Calculated properties

According to DFT (r2SCAN), CuAlSTe in P1 has an effective mass of electrons of 0.27 mₑ.
According to SevenNet-l3i5 (machine-learned potential), Fe2MnNiGe8 in Immm has a heat of formation of -0.04 eV/atom.
At the DFT (r2SCAN) level, Ga2Sc3N5 in C2/m (+3% biaxial strain in the (010) plane) shows a V/N of 11.2 Å³ per atom.
At the SCAN+rVV10 level, Cs5AuO2Te in P4/mmm (+1.5% uniaxial strain along [001], other dimensions held) shows an effective mass of electrons of 1.02 mₑ.
According to rVV10, C16H4Br4N4 in P-1 (+2.4% biaxial strain in the (100) plane) (remark: doubtful) has a mh* (harmonic average over directions) of 1.324 mₑ.
At the DFT-PBEsol level, CaBeAsH in P3m1 (on the lattice of CaBePH) shows an elastic-constant Debye temperature TD of 574.1 K.
At the PET-OMat-S+D3(BJ) (machine-learned potential) level, C12H4F4Cl2O2 in P-1 (at 4 GPa) shows a V/N of 10.2 Å³ per atom.
At the hybrid DFT (HSE06) level, Cu3InS6 in Cmmm shows a mean density of states in a window of roughly ±0.2 eV centred on EF of 0.422 states/eV per atom.
At the PET-OMAD-S (machine-learned potential) level, Ga4N3P in R3m (at 8 GPa) shows a V/N of 12.6 Å³ per atom.
At the DFT-PBEsol level, CaZnCdSO6 in R3 shows a lowest zone-center optical phonon frequency (negative if imaginary) of 87.24 1/cm, a spectral reflectance at 589 nm of 13.89 %, a refractive index n (λ = 589 nm) of 2.188, a k (589 nm) of 0.001, a refractive index n (λ = 193 nm) of 2.197 and a k (193 nm) of 0.744.
According to DFT-PBEsol, CrPd2Ag in P4/mmm has a V/N of 14.8 Å³ per atom.
At the hybrid DFT (HSE06) level, Hf3AuCu2Zn3 in P-62m shows a mean density of states in a window of roughly ±0.2 eV centred on EF of 0.437 states/eV per atom.
At the PBEsol+SOC level, RuFeCoGa in F-43m shows a total magnetic moment per atom of 1.08 Bohr magnetons per atom.
According to DFT (LDA), XeC2O4F2 in C2/m has a theoretical minimum vertical band gap of 3.051 eV.
At the DFT (r2SCAN) level, Au7Ag2 in P-31m shows a V/N of 17.5 Å³ per atom.
According to PET-OMAD-S (machine-learned potential), Sc3Ti2N4 in R-3m has a V/N of 11.5 Å³ per atom.